r2SCAN+rVV10//rev-vdW-DF2 predicts that the reaction 5 Al(C2H5)3(g) + TiI4(g) → TiAl(s) + 4 Al(C2H5)2I(g) + 7/2 C2H4(g) + 7/2 C2H6(g) (remark: this method missed its lab check, putting depositions too far uphill) has a ΔE_elec of reaction of -0.19 eV, a Δ_rG at 200 °C, p_i = 1 bar for every gas of -3.40 eV, a Δ_rG at 300 °C, p_i = 1 bar for every gas of -4.04 eV and a Δ_rG at 400 °C, p_i = 1 bar for every gas of -4.66 eV. r2SCAN+rVV10//rev-vdW-DF2 predicts that the reaction Rh(EtCp)(cod)(g) + 15 (CH3)2NNH2(g) → Rh(s) + 15 CH3NCH2(g) + 15 HCN(g) + 51/2 H2(g) (cod: 1,5-cyclooctadiene) (remark: this method missed its lab check, putting depositions too far uphill) has a ΔE_elec of reaction of 33.02 eV, a Δ_rG at 200 °C, p_i = 1 bar for every gas of -2.09 eV, a Δ_rG at 300 °C, p_i = 1 bar for every gas of -7.86 eV and a Δ_rG at 400 °C, p_i = 1 bar for every gas of -13.70 eV. rev-vdW-DF2 predicts that the reaction CoH(PF3)4(g) + Al(CH3)3(g) → CoAl(s) + 4 PF3(g) + C2H6(g) + CH4(g) (remark: this method missed its lab check, putting depositions too far uphill) has a ΔE_elec of reaction of -0.42 eV, a Δ_rG at 200 °C, p_i = 1 bar for every gas of -3.09 eV, a Δ_rG at 300 °C, p_i = 1 bar for every gas of -3.62 eV and a Δ_rG at 400 °C, p_i = 1 bar for every gas of -4.14 eV. optB88-vdW//rev-vdW-DF2 predicts that the reaction Mo((CH3)3CN)2(N(CH3)2)2(g) → Mo(s) + 2 CH3C(CH2)CH3(g) + 2 CH3NCH2(g) + 2 H2(g) + N2(g) (remark: this method missed its lab check, putting depositions too far uphill) has a ΔE_elec of reaction of 4.06 eV, a Δ_rG at 200 °C, p_i = 1 bar for every gas of -0.94 eV, a Δ_rG at 300 °C, p_i = 1 bar for every gas of -1.83 eV and a Δ_rG at 400 °C, p_i = 1 bar for every gas of -2.71 eV.